[r2SCAN-D4/SMD//B3LYP-D4] oxidative attack of HO₂⁻ on the Si–Si bond of the Si(SiH₃)(OH)₂–SiH₃ cluster model of Si in water, non-concerted oxidation, 1 mol dm⁻³ etchant, no further explicit water molecules (remark: this method missed its lab check; the change with temperature is unreliable; with so few waters the barrier may be far off): log10(k_Eyring/s⁻¹) per bond at 80 °C with 1 mol/L etchant = 8.1
[LC-ωPBE-D3(BJ)/SMD//B3LYP-D4] the aqueous cleavage of the Si-Ge bond of SiH(GeH3)2-GeH3 (a cluster model of SiGe) by HF with H3O⁺, 3 further explicit waters, etchant at 1 mol/L, its parts already together, direct path with no adduct (remark: this method missed its lab check; the change with temperature is unreliable; a lower path may exist; ωB97M-V's barriers for Ge and SiGe are far above those from measured etch rates): base-10 logarithm of the per-bond Eyring rate in s⁻¹ at 80 °C and a pre-associated etchant concentration of 1 mol L⁻¹ = -11.1
[r2SCAN-D4/SMD//B3LYP-D4] H₂PO₄⁻-induced splitting of the Si–N bond of the water-solvated silicon nitride cluster Si(NH₂)F₂-NHSiH₃, associative pathway, 3 additional explicit waters, etchant concentration 1 mol/L (remark: this method missed its lab check; the change with temperature is unreliable; probably overstates the barrier, as another protonated group would leave first; ωB97M-V's Si-N barriers are far below those from measured etch rates): log10(k_Eyring/s⁻¹) per bond at 80 °C with 1 mol/L etchant = 6.5, log10(k_Eyring/s⁻¹) per bond at 160 °C with 1 mol/L etchant = 6.1
[r2SCAN-D4/SMD//B3LYP-D4] Si(OSiH₃)(OH)₂–OSiH₃ + H2O (aqueous Si–O cleavage, SiO₂ cluster model), associative path, 1 extra explicit water, pure water (remark: this method missed its lab check; the change with temperature is unreliable): log10(k_Eyring/s⁻¹) per bond at 80 °C in pure water = -3.5, log10(k_Eyring/s⁻¹) per bond at 160 °C in pure water = -2.1
[PBE0-D3(BJ)/SMD//B3LYP-D4] Si-H bond breaking by aqueous OH⁻ etchant on silicon (Si(SiH₃)₃-H cluster model), associative pathway, 4 additional explicit waters, etchant concentration 1 mol/L (remark: this method missed its lab check; the change with temperature is unreliable): log10(k_Eyring/s⁻¹) per bond at 80 °C with 1 mol/L etchant = 0.9
[ωB97M-V/C-PCM//B3LYP-D4] SiF₂-Si + H₂SO₅ reaction (aqueous Si-Si oxidation, Si(100) modeled as an edge of the H-terminated Si10 cage), +3 explicit H2O, [preassociated etchant] = 1 M, stepwise oxidation (remark: this method missed its lab check; the change with temperature is unreliable): base-10 logarithm of the per-bond Eyring rate in s⁻¹ at 80 °C and a pre-associated etchant concentration of 1 mol L⁻¹ = -5.3, base-10 logarithm of the per-bond Eyring rate in s⁻¹ at 130 °C and a pre-associated etchant concentration of 1 mol L⁻¹ = -4.4
[DLPNO-CCSD(T)/CBS//B3LYP-D4 plus ωB97M-V/SMD solvation] the aqueous cleavage of the Si-H bond of SiH2(OH)-H by water, 3 further explicit waters, in pure water, associative path (remark: this method missed its lab check; the change with temperature is unreliable): log10(k_Eyring/s⁻¹) per bond at 80 °C in pure water = -5.7, log10(k_Eyring/s⁻¹) per bond at 160 °C in pure water = -3.8
[LC-ωPBE-D3(BJ)/SMD//B3LYP-D4] H₂PO₄⁻-induced splitting of the Si–N bond of the water-solvated silicon nitride cluster Si(NH₂)(OH)₂-NHSiH₃, associative pathway, 3 additional explicit waters, etchant concentration 1 mol/L (remark: this method missed its lab check; the change with temperature is unreliable; probably overstates the barrier, as another protonated group would leave first; ωB97M-V's Si-N barriers are far below those from measured etch rates): log10(k_Eyring/s⁻¹) per bond at 80 °C with 1 mol/L etchant = 6.7, log10(k_Eyring/s⁻¹) per bond at 160 °C with 1 mol/L etchant = 7.1
[PBE0-D3(BJ)/SMD//B3LYP-D4] Si-O scission by HF with H₃PO₄ (aqueous, SiO₂ modeled as the cluster Si(OSiH₃)(OH)₂-OH), extra explicit H2O: 3, etchant: 1 mol/L, preassociated, mechanism: associative (remark: this method missed its lab check; the change with temperature is unreliable): base-10 logarithm of the per-bond Eyring rate in s⁻¹ at 80 °C and a pre-associated etchant concentration of 1 mol L⁻¹ = 2.9, base-10 logarithm of the per-bond Eyring rate in s⁻¹ at 160 °C and a pre-associated etchant concentration of 1 mol L⁻¹ = 2.6
[LC-ωPBE-D3(BJ)/SMD//B3LYP-D4] wet-etch step in which H₃PO₄ in water breaks the Ge-O bond of the GeO₂ cluster model Ge(OH)₃-OGe(OH)₃, A-type (associative) path, +1 explicit H2O, 1 M etchant (remark: this method missed its lab check; the change with temperature is unreliable): log10(k_Eyring/s⁻¹) per bond at 80 °C with 1 mol/L etchant = 6.2, log10(k_Eyring/s⁻¹) per bond at 160 °C with 1 mol/L etchant = 5.4
[ωB97M-V/C-PCM//B3LYP-D4] [Ga(OH)₃-OSi(OH)₃]⁻ + HF₂⁻ reaction (Ga–O bond cleavage, aqueous, cluster model of Ga silicate), 3 added explicit waters, c(etchant) = 1 mol/L, via initial addition of the new group to the metal (remark: this method missed its lab check; the change with temperature is unreliable; continuum solvation is poor at so high a charge; the metal has fewer neighbors than in many solids, so may react far more easily than its film; the metal may hold too few waters; ωB97M-V's barriers on metals are below measured ones; forms with a further bridge, which can be much lower, were left out): log10(k_Eyring/s⁻¹) per bond at 80 °C with 1 mol/L etchant = 7.2
[ωB97M-V/SMD//B3LYP-D4] In–O bond cleavage in In(OH)F(H₂O)-OIn(OH)₂(H₂O) (a cluster model of In₂O₃) by HF₂⁻ in aqueous solution, 3 added explicit waters, c(etchant) = 1 mol/L, via initial addition of the new group to the metal (remark: this method missed its lab check; the change with temperature is unreliable; the metal has fewer neighbors than in many solids, so may react far more easily than its film; the metal may hold too few waters; ωB97M-V's barriers on metals are below measured ones; forms with a further bridge, which can be much lower, were left out): log10(k_Eyring/s⁻¹) per bond at 80 °C with 1 mol/L etchant = 6.7
[PBE0-D3(BJ)/SMD//B3LYP-D4] Si–O scission (cluster: Si(CH₃)₃-OSiH₃, model for: low-k SiCOH, etchant: aq. H₃PO₄ with H₃O⁺), microsolvated by 3 additional H2O, c(preassociated etchant) = 1 mol/L, direct path without an adduct (remark: this method missed its lab check; the change with temperature is unreliable): base-10 logarithm of the per-bond Eyring rate in s⁻¹ at 80 °C and a pre-associated etchant concentration of 1 mol L⁻¹ = -3.2, base-10 logarithm of the per-bond Eyring rate in s⁻¹ at 160 °C and a pre-associated etchant concentration of 1 mol L⁻¹ = -2.0
[LC-ωPBE-D3(BJ)/SMD//B3LYP-D4] Si–Si bond cleavage in the silicon cluster model SiH₃-SiH₃ by HF in water, associative pathway, 4 additional explicit waters, etchant concentration 1 mol/L (remark: this method missed its lab check; the change with temperature is unreliable; a structure keeps a stray imaginary mode): log10(k_Eyring/s⁻¹) per bond at 80 °C with 1 mol/L etchant = -5.0
[r2SCAN-D4/SMD//B3LYP-D4] aqueous-phase reaction of HF with Si(OH)₃-Si(SiH₃)₃ (Si cluster model) that breaks the Si-Si bond, associative pathway, 3 additional explicit waters, etchant concentration 1 mol/L (remark: this method missed its lab check; the change with temperature is unreliable): log10(k_Eyring/s⁻¹) per bond at 80 °C with 1 mol/L etchant = 4.0
[PBE0-D3(BJ)/SMD//B3LYP-D4] the aqueous cleavage of the Si-Ge bond of SiH2-Ge on an edge of a ten-atom cage cut from silicon and capped with H, as on a (100) face, with Si elsewhere (a cluster model of SiGe) by HF, 3 further explicit waters, etchant at 1 mol/L, associative path (remark: this method missed its lab check; the change with temperature is unreliable; rough, as its top isn't a saddle; ωB97M-V's barriers for Ge and SiGe are far above those from measured etch rates): log10(k_Eyring/s⁻¹) per bond at 80 °C with 1 mol/L etchant = -3.8
[ωB97M-V/C-PCM//B3LYP-D4] the aqueous cleavage of the Si-Si bond of Si(OH)3-Si(OH)3 (a cluster model of silicon) by OH⁻, 3 further explicit waters, etchant at 1 mol/L, associative path (remark: this method missed its lab check; the change with temperature is unreliable; B3LYP-D4 and ωB97M-V disagree, so the saddle may be misplaced): log10(k_Eyring/s⁻¹) per bond at 80 °C with 1 mol/L etchant = 6.1
[PBE0-D3(BJ)/SMD//B3LYP-D4] cleavage of the Si–N bond of the silicon nitride cluster model Si(NH₂)₂(OH)-NHSiH₃ by H₃PO₄ in aqueous solution, no extra explicit H2O, [etchant] = 1 M, associative mechanism (remark: this method missed its lab check; the change with temperature is unreliable; probably overstates the barrier, as another protonated group would leave first; ωB97M-V's Si-N barriers are far below those from measured etch rates): log10(k_Eyring/s⁻¹) per bond at 80 °C with 1 mol/L etchant = 6.3, log10(k_Eyring/s⁻¹) per bond at 160 °C with 1 mol/L etchant = 7.7
[ωB97M-V/C-PCM//B3LYP-D4] HF-mediated Si–O bond scission in aqueous SiF₃-OSn(OH)₃ (a molecular model of tin silicate), associative pathway, 3 additional explicit waters, etchant concentration 1 mol/L (remark: this method missed its lab check; the change with temperature is unreliable; the metal has fewer neighbors than in many solids, so may react far more easily than its film; the metal may hold too few waters; forms with a further bridge, which can be much lower, were left out): log10(k_Eyring/s⁻¹) per bond at 80 °C with 1 mol/L etchant = 8.4
[r2SCAN-D4/SMD//B3LYP-D4] Ge-Ge bond oxidation by aqueous H₂O₂ in wet etching of germanium (modeled as a GeH₂(GeH₃)-GeH₃ cluster), 1 extra explicit H2O, 1 M etchant, one-step oxidation (remark: this method missed its lab check; the change with temperature is unreliable; another saddle is lower in this method; ωB97M-V's barriers for Ge and SiGe are far above those from measured etch rates): log10(k_Eyring/s⁻¹) per bond at 80 °C with 1 mol/L etchant = -11.3
[ωB97M-V/C-PCM//B3LYP-D4] wet-etch reaction in which liquid water breaks the Si-Si bond of silicon modeled as a Si(SiH₃)(OH)₂-SiH₃ cluster, associative path, 1 extra explicit water, pure water (remark: this method missed its lab check; the change with temperature is unreliable): log10(k_Eyring/s⁻¹) per bond at 80 °C in pure water = -5.4, log10(k_Eyring/s⁻¹) per bond at 160 °C in pure water = -3.3
[LC-ωPBE-D3(BJ)/SMD//B3LYP-D4] aqueous cleavage of the Si-C bond of Si(OH)F2-CH2SiH3 (a cluster model of SiC or SiCO) by HF with H3O⁺, extra explicit H2O: 3, etchant: 1 mol/L, preassociated, mechanism: associative (remark: this method missed its lab check; the change with temperature is unreliable): base-10 logarithm of the per-bond Eyring rate in s⁻¹ at 80 °C and a pre-associated etchant concentration of 1 mol L⁻¹ = -10.9
[LC-ωPBE-D3(BJ)/SMD//B3LYP-D4] aqueous-phase Si–O bond cleavage of Si(NH₂)₂(OH)–OSiH₃ (silicon oxynitride cluster) by F⁻ in the presence of NH₄⁺, extra explicit H2O: 3, etchant: 1 mol/L, preassociated, mechanism: associative (remark: this method missed its lab check; the change with temperature is unreliable; probably overstates the barrier, as another protonated group would leave first): base-10 logarithm of the per-bond Eyring rate in s⁻¹ at 80 °C and a pre-associated etchant concentration of 1 mol L⁻¹ = 2.3
[r2SCAN-D4/SMD//B3LYP-D4] the aqueous cleavage of the Si-C bond of SiF3-CH=CH2 (a cluster model of a low-k film, as made or after a plasma) by acid hydrolysis with H3O⁺, 3 further explicit waters, etchant at 1 mol/L, associative path (remark: this method missed its lab check; the change with temperature is unreliable; probably too high, as the hydronium must stay beside the bond): log10(k_Eyring/s⁻¹) per bond at 80 °C with 1 mol/L etchant = -7.3, log10(k_Eyring/s⁻¹) per bond at 160 °C with 1 mol/L etchant = -5.5
[PBE0-D3(BJ)/SMD//B3LYP-D4] acid hydrolysis of the Si–O bond in the SiO₂ cluster model SiF₃-OSiH₃ by aqueous H₃O⁺, A-type (associative) path, +1 explicit H2O, 1 M etchant (remark: this method missed its lab check; the change with temperature is unreliable; with so few waters the barrier may be far off): log10(k_Eyring/s⁻¹) per bond at 80 °C with 1 mol/L etchant = -4.8, log10(k_Eyring/s⁻¹) per bond at 160 °C with 1 mol/L etchant = -3.2
[r2SCAN-D4/SMD//B3LYP-D4] wet-etch step in which HF in water breaks the In-P bond of the InP cluster model In(OH)₂(H₂O)-PH₂, 2 added explicit waters, c(etchant) = 1 mol/L, via initial addition of the new group to the metal (remark: this method missed its lab check; the change with temperature is unreliable; the metal has fewer neighbors than in many solids, so may react far more easily than its film; the metal may hold too few waters; ωB97M-V's barriers on metals are below measured ones): log10(k_Eyring/s⁻¹) per bond at 80 °C with 1 mol/L etchant = 0.3
[ωB97M-V/C-PCM//B3LYP-D4] OH⁻-induced rupture of the Si–F bond of Si(OH)₃-F in aqueous media, associative pathway, 6 additional explicit waters, etchant concentration 1 mol/L (remark: this method missed its lab check; the change with temperature is unreliable): log10(k_Eyring/s⁻¹) per bond at 80 °C with 1 mol/L etchant = 4.7
[ωB97M-V/C-PCM//B3LYP-D4] Si-Br bond cleavage in Si(SiH₃)₃-Br (cluster model of halogen-etched Si) by aqueous OH⁻, 6 additional explicit water molecules, 1 M etchant, direct pathway without adduct formation (remark: this method missed its lab check; the change with temperature is unreliable; rough, as its top isn't a saddle): log10(k_Eyring/s⁻¹) per bond at 80 °C with 1 mol/L etchant = 6.7
[ωB97M-V/C-PCM//B3LYP-D4] wet-etch step in which H₃PO₄ in water breaks the Si-O bond of the SiO₂ cluster model Si(OH)₃-OSi(OH)₂F, associative pathway, 3 additional explicit waters, etchant concentration 1 mol/L (remark: this method missed its lab check; the change with temperature is unreliable): log10(k_Eyring/s⁻¹) per bond at 80 °C with 1 mol/L etchant = -0.1, log10(k_Eyring/s⁻¹) per bond at 160 °C with 1 mol/L etchant = 0.0
[r2SCAN-D4/SMD//B3LYP-D4] combined attack of H₃PO₄ and H₃O⁺ on a Si(OSiH₃)₃-OH cluster representing SiO₂ with Si–O bond rupture in aqueous medium, extra explicit H2O: 3, etchant: 1 mol/L, preassociated, mechanism: associative (remark: this method missed its lab check; the change with temperature is unreliable): base-10 logarithm of the per-bond Eyring rate in s⁻¹ at 80 °C and a pre-associated etchant concentration of 1 mol L⁻¹ = 1.0, base-10 logarithm of the per-bond Eyring rate in s⁻¹ at 160 °C and a pre-associated etchant concentration of 1 mol L⁻¹ = 1.1
[PBE0-D3(BJ)/SMD//B3LYP-D4] HF-induced cleavage of the Si-C bond of SiF₃-C₂H₅ in water (cluster model of an as-deposited or plasma-treated low-k film), associative pathway, 3 additional explicit waters, etchant concentration 1 mol/L (remark: this method missed its lab check; the change with temperature is unreliable): log10(k_Eyring/s⁻¹) per bond at 80 °C with 1 mol/L etchant = -8.4
[LC-ωPBE-D3(BJ)/SMD//B3LYP-D4] cleavage of the Si–N bond in the cluster model Si(SiH₃)₃–NHSiH₃ of silicon-rich nitride by the anion HF₂⁻ in water, associative pathway, 3 additional explicit waters, etchant concentration 1 mol/L (remark: this method missed its lab check; the change with temperature is unreliable; ωB97M-V's Si-N barriers are far below those from measured etch rates): log10(k_Eyring/s⁻¹) per bond at 80 °C with 1 mol/L etchant = 4.3